Simulation summary

InIr2Sr6 (space group Immm) / r2SCAN meta-GGA / calculated band gap with spin-orbit coupling 0.00 eV
CrLiRb2O4 (space group Fddd) / r2SCAN+U / nearest neighbours (Cr–O) 1.70 Å / nearest neighbours (Li–O) 1.89 Å / nearest neighbours (Rb–O) 3.06 Å